First-principles data

We ran r2SCAN on SiGe (space group P63/mmc, hexagonal) and found that its ⟨vF⟩ is 12.21 10⁵ m/s. We ran PBEsol on MgCuO2 (space group P3m1) (P3m1 order with 38% unlike pairs) and found that its density is 4.579 g/cm3, its avg. NN distance rNN is 2.016 Å, its cell parameter a is 3.506 Å and its unit-cell edge length c is 16.33 Å.